DFT results

With rev-vdW-DF2//r2SCAN+rVV10, we obtain for the reaction OH(surface) + HCl(g) → Cl(surface) + H2O(g) on SrO-terminated, hydroxylated and reconstructed tetragonal SrTiO3(001) surface with two-Sr-bridging OH and lattice OH, after exchanging 6.6 OH per nm² for Cl (lateral cell area of 1.21 nm²) (remark: not checked against measurements; a rebuilt layer, which a real surface needn't reach) a mean reaction energy between zero coverage and this coverage of -0.66 eV and a mean reaction energy between 5.0 nm⁻² and this coverage of -0.44 eV.

With r2SCAN+rVV10, we obtain for the reaction F(g) → F(surface) on clean Pd(111) surface after uptake of 1.3 F atoms/nm² (lateral cell area of 0.79 nm²) (remark: this method missed its lab check; its electronic state is in doubt; r2SCAN+rVV10's magnetism here may be an artefact) a mean reaction energy between zero coverage and this coverage of -3.37 eV.